Simulation summary

| Crystal | Symmetry | Theory | Alloy formation enthalpy from the Cc parent compounds AgGe2P3 and AgGe2As3 [meV per atom] |
|---|---|---|---|
| triclinic Ag2Ge4As5P | P1 | r2SCAN | 3.224 |